DFT results

Experiment gives Bi4Si3O12 (I-43d) a density of 6.6 g/cm³ (eulytite). r2SCAN meta-GGA predicts that eulytite (Bi$_{4}$Si$_{3}$O$_{12}$) has a density of 6.74 g/cm³, an energy above competing phases of -24 meV/atom and a cohesive energy of 5.19 eV/atom.